Within r2SCAN+rVV10, C13H13NO3S (P-1, No. 2) is found to have a distance to the next valence band of 0.02 eV.